Relaxed structures from a DFT study of the gas-phase ligand exchange HfH2I2 + SiH4 → HfH3I + SiH3I

They can include metastable forms and fragments. Learned potentials proposed many of the starting structures.

The reactants' complex (6 H, 1 Hf, 2 I and 1 Si atoms, singlet), relaxed in ωB97X-D3(BJ):
10
pbc="F F F"
Hf -0.218 1.091 0.61
H -0.089 -0.426 1.652
H -0.062 1.192 -1.225
I -2.69 1.956 1.075
I 1.77 2.625 1.49
Si 0.264 -1.321 -0.739
H 0.418 -1.437 -2.203
H 1.273 -0.352 -0.185
H 0.395 -2.632 -0.071
H -1.062 -0.696 -0.404
